Computed values

Within r2SCAN ΔSCF on r2SCAN+rVV10 geometries, an F atom (in C5HF6O2; bonded to C; one of 6 alike) of reacted hexafluoroacetylacetone (enol) (split into C5HF6O2 (on Mo) and H (on O)) on Mo(110)-(2×1)-O (θ = 1/2, 3-fold hollow sites) (surface concentration Γ = 0.89 nm⁻²) (remark: not checked against measurements; other products may be lower) is found to have a core-level F 1s binding-energy shift (relative to F bonded to C in gaseous Hhfac, 1.32 Å from its heavy neighbour, after adding the adsorbate-free surface's work function) of -2.37 eV, an initial-state part of the F 1s shift (relative to F bonded to C in gaseous Hhfac, 1.32 Å from its heavy neighbour, after adding the adsorbate-free surface's work function) of -0.08 eV and a final-state (screening) part of the F 1s shift (relative to F bonded to C in gaseous Hhfac, 1.32 Å from its heavy neighbour, after adding the adsorbate-free surface's work function) of -2.29 eV.